{"compound": "Ti-Pd-Pt compound Ti₃Pd₂Pt", "space_group": "P4/mmm, no. 123", "method": "r²SCAN", "net moment [μB/atom]": 0.00}
{"compound": "ZrFe3Ge2", "space_group": "P63/mmc", "method": "r²SCAN", "plasma frequency [eV]": 3.35, "rms Fermi velocity [×10⁵ m/s]": 3.30, "resistivity times mean free path [×10⁻¹⁶ Ω m²]": 15.9, "lowest plasma frequency [eV]": 2.86, "highest plasma frequency [eV]": 3.57, "resistivity times mean free path along best axis [×10⁻¹⁶ Ω m²]": 13.9}
{"compound": "Pa-In-Pb compound PaInPb₂", "space_group": "P4/mmm, no. 123", "method": "r²SCAN", "states at Fermi level with spin-orbit coupling [per eV per atom]": 0.65}
{"compound": "Zr-Co-Ni-Al compound ZrCoNiAl", "space_group": "F4̄3m, no. 216", "method": "HSE", "calculated gap of one spin [eV]": 1.56}
{"compound": "Hf-Rh-Ir compound Hf₂RhIr", "space_group": "Cmcm, no. 63", "method": "r²SCAN", "nearest neighbours (Hf–Ir) [Å]": 2.68, "nearest neighbours (Hf–Rh) [Å]": 2.73}
{"compound": "Ni3Ge2", "space_group": "Pnma", "method": "r²SCAN", "unscreened plasma energy of free electrons [eV]": 3.70, "least unscreened plasma energy over polarisations [eV]": 2.70, "lowest plasmon [eV]": 18.25, "plasmonic quality −ε1/ε2 at 633 nm": 0.36, "sunlight absorbed by an opaque piece [%]": 40, "daylight through a 10 nm film [%]": 33}
{"compound": "LiTlZnBr₄ (lithium thallium zinc bromide)", "space_group": "P2₁/m, no. 11", "method": "r2SCAN+rVV10", "mean Bader charge (Li) [e]": 0.90, "mean Bader charge (Tl) [e]": 0.73, "mean Bader charge (Zn) [e]": 1.01, "mean Bader charge (Br) [e]": -0.66}
{"compound": "RbTl2MgF5", "space_group": "Immm", "method": "r2SCAN shifted to the HSE06 gap", "refractive index at long wavelengths": 1.75, "electronic permittivity": 3.06, "refractive index at 589 nm": 1.79, "birefringence at long wavelengths": 0.069, "birefringence at 589 nm": 0.088, "Abbe number": 25}
{"compound": "CoSb(PO₄)₂", "space_group": "P1̄, no. 2", "method": "r2SCAN+U", "calculated least direct gap [eV]": 2.25, "calculated band gap with spin-orbit coupling [eV]": 2.19}
{"compound": "Mn-Ru-Ir compound MnRuIr₂", "space_group": "P4/mmm, no. 123", "method": "r²SCAN", "log moment slope with log volume": 1.87, "hydrostatic bulk modulus [GPa]": 263}
{"compound": "Co-Ru-Rh-Ir compound CoRuRh₂Ir₄", "space_group": "P2/m, no. 10", "method": "r²SCAN", "energy of formation [eV/atom]": 0.01}
{"compound": "TiSeS", "space_group": "P21/m", "method": "r2SCAN+rVV10", "volume [Å³/atom]": 20.8}
{"compound": "EuCuSF", "space_group": "P4/nmm, no. 129", "method": "r2SCAN shifted to the HSE06 gap", "calculated onset above band gap [eV]": 0.35, "onset of direct absorption at 10 per μm [eV]": 3.03, "direct absorption at 589 nm [per μm]": 0.00, "efficiency of an ideal solar cell 0.5 μm thick by direct absorption [%]": 13.2}
{"compound": "C₁₂H₁₄Br₂I₄N₂Pb", "space_group": "P2₁/c, no. 14", "method": "r2SCAN+rVV10 shifted to the HSE06 gap", "onset of direct absorption at 1 per μm [eV]": 2.84, "calculated onset above band gap [eV]": 0.01, "onset of direct absorption at 10 per μm [eV]": 3.60, "direct absorption at 589 nm [per μm]": 0.00, "efficiency of an ideal solar cell 0.5 μm thick by direct absorption [%]": 5.9}
{"compound": "Ag2Ga2TeSe3", "space_group": "C2", "method": "r2SCAN+rVV10", "mean Bader basin volume (Ag) [Å³]": 23.5, "mean Bader basin volume (Ga) [Å³]": 15.4, "mean Bader basin volume (Te) [Å³]": 37.3, "mean Bader basin volume (Se) [Å³]": 30.5}
{"compound": "CeGdCl₃ (cerium gadolinium chloride)", "space_group": "C2/m, no. 12", "method": "r2SCAN+U", "mean Bader basin volume (Ce) [Å³]": 29.0, "mean Bader basin volume (Gd) [Å³]": 23.9, "mean Bader basin volume (Cl) [Å³]": 30.1}
{"compound": "Cs₂Ag₂HfTe₄ (cesium silver hafnium telluride)", "space_group": "C222, no. 21", "method": "r2SCAN+rVV10", "quadrupole coupling size (Hf) [MHz]": 134, "highest NQR line (Hf) [MHz]": 28.8, "field gradient Vzz (Te) [×10²¹ V/m²]": 15.2, "field gradient's asymmetry (Te)": 0.74}
{"compound": "Sr₂CuGe₃ (strontium copper germanide)", "space_group": "Fmmm, no. 69", "method": "r²SCAN", "interband ε2 (0.5 eV)": 16, "interband ε2 (0.75 eV)": 18, "interband ε2 (1 eV)": 14, "interband ε2 (1.25 eV)": 13, "interband ε2 (1.5 eV)": 11, "interband ε2 (2 eV)": 18}
{"compound": "ZnNiO2", "space_group": "R-3m", "method": "HSE", "calculated least direct gap [eV]": 3.37}
{"compound": "CeZnB₅O₁₀", "space_group": "P2₁/c, no. 14", "method": "r2SCAN+U", "energy of formation [eV/atom]": -2.81}
{"compound": "C₁₆H₂₄N₆O₆S₂", "space_group": "P1̄, no. 2", "method": "r2SCAN+rVV10", "mean electron mass [m_e]": 2.90}
{"compound": "LiRu₂O₄ (lithium ruthenium oxide)", "space_group": "Pnma, no. 62", "method": "r²SCAN", "states at the Fermi level [per eV per atom]": 0.33}
{"compound": "NbMnB (niobium manganese boride)", "space_group": "P6̄2m, no. 189", "method": "r²SCAN", "interband ε2 (3 eV)": 35, "interband ε2 (5 eV)": 13}
{"compound": "Gd-Zn-Ga compound GdZnGa", "space_group": "P6₃/mmc, no. 194", "method": "r²SCAN", "log moment slope with log volume": -0.04, "hydrostatic bulk modulus [GPa]": 72.9}
{"compound": "Fe₂ZrF₈ (iron zirconium fluoride)", "space_group": "C2/m, no. 12", "method": "r2SCAN+U", "shear modulus [GPa]": 20.0, "Young's modulus [GPa]": 54.1, "Poisson ratio": 0.35, "density [g/cm³]": 4.01, "hydrostatic bulk modulus [GPa]": 50.0, "universal anisotropy index": 4.7}
{"compound": "C₁₂H₁₄N₆Ni", "space_group": "P1̄, no. 2", "method": "r2SCAN+rVV10", "electrons per atom (filled shells, Ni 3d)": 8.6, "band centre from the valence band top (filled shells, Ni 3d) [eV]": -1.53, "electrons per atom (filled shells, C 2p)": 2.7, "band centre from the valence band top (filled shells, C 2p) [eV]": -4.73, "electrons per atom (filled shells, N 2p)": 3.7, "band centre from the valence band top (filled shells, N 2p) [eV]": -4.80}
{"compound": "LaIr2SnP", "space_group": "P4/nmm", "method": "r²SCAN", "colour CIELAB (L*)": 71, "colour CIELAB (a*)": 3, "colour CIELAB (b*)": -1, "colour CIELAB (C*)": 3}
{"compound": "La-Ag-Au-Zn compound La₂AgAuZn₄", "space_group": "Amm2, no. 38", "method": "r²SCAN", "energy of formation [eV/atom]": -0.45}
{"compound": "Cd₂SnAs₄ (cadmium tin arsenide)", "space_group": "Pnma, no. 62", "method": "r2SCAN+rVV10", "bulk over shear modulus": 2.38, "longitudinal sound speed [km/s]": 3.59, "transverse sound speed [km/s]": 1.86, "mean sound speed [km/s]": 2.08, "Debye temperature [K]": 210, "minimum lattice thermal conductivity [W/(m K)]": 0.47}
{"compound": "Mg-In-Sn compound Mg₈In₅Sn", "space_group": "I4̄, no. 82", "method": "r²SCAN", "colour CIELAB (L*)": 92, "colour CIELAB (a*)": 0.00, "colour CIELAB (b*)": 0.00, "colour CIELAB (C*)": 1}
{"compound": "Cs₂NpPu₂Se₆ (cesium neptunium plutonium selenide)", "space_group": "C2/m, no. 12", "method": "r2SCAN+rVV10", "net moment [μB/atom]": 1.18}
{"compound": "Cs₅H₃At₂", "space_group": "C2/m, no. 12", "method": "HSE", "calculated least direct gap [eV]": 3.78, "calculated band gap with spin-orbit coupling [eV]": 3.64, "calculated least direct gap with spin-orbit coupling [eV]": 3.75}